First-principles data

MACE-MPA-0 (machine-learned potential) gives Hf₂CN [P4/nmm] a formation energy of -1.46 eV per atom. DFT (LDA) predicts that K₂BC₃N₃ [Fdd2] (remark: doubtful: it includes the strain energy of another functional's geometry) has a formation energy of -0.26 eV per atom. PET-MAD-S 1.6 (machine-learned potential) gives the Pd-Ag compound PdAg [P-6m2] a formation energy of -0.04 eV per atom. SevenNet-0+D3(BJ) (machine-learned potential) predicts that RbK₂Nb₃O₉ (rubidium potassium niobium oxide) [P3m1] has a formation energy of -2.51 eV per atom. DFT (r2SCAN) gives the Sc-Au-Zn-Sn compound Sc₃Au₃Zn₂Sn [Amm2] a formation energy of -0.71 eV per atom. DFT (LDA) predicts that MgTiN₂ (magnesium titanium nitride) [R-3m] (remark: doubtful: it includes the strain energy of another functional's geometry) has a formation energy of -1.71 eV per atom. OFR2 predicts that HfZrZn4 [Immm] (remark: doubtful: it includes the strain energy of another functional's geometry) has a formation energy of -0.29 eV per atom. r2SCAN+SOC gives ScZr₂N₃ (scandium zirconium nitride) [P-3m1] (remark: doubtful: it includes the strain energy of another functional's geometry) a formation energy of -2.05 eV per atom. DFT (r2SCAN) gives the Mg-Hf-Pt compound Mg₂HfPt₃ [P-3m1] a formation energy of -1.00 eV per atom. MACE-MPA-0 (machine-learned potential) gives Nb3V5Pd [Imm2] a formation energy of -0.04 eV per atom. DFT (LDA) predicts that a sheet of SnGeSSe [P21/m] (1 layer) has a formation energy of -0.31 eV per atom. DFT-PBEsol predicts that the Pd-Au compound PdAu₇ [Fm-3m] has a formation energy of -0.04 eV per atom. hybrid DFT (HSE06) gives HfSi₂ (hafnium silicide) [P6₂22] (remark: doubtful: it includes the strain energy of another functional's geometry) a formation energy of -0.50 eV per atom. MACE-MPA-0 (machine-learned potential) gives In2Te [C2/m] a formation energy of -0.18 eV per atom. When In2Te (phase not stated) is measured, the formation enthalpy is -19 kcal/mol (298 K). optB86b-vdW gives CdPb₃S₂Se₂ [R-3m] (remark: doubtful: it includes the strain energy of another functional's geometry) a formation energy of -0.61 eV per atom. SevenNet-0 (machine-learned potential) gives the U-Re-Os-Al compound U₄ReOsAl₆ [P-3m1] a formation energy of -0.28 eV per atom.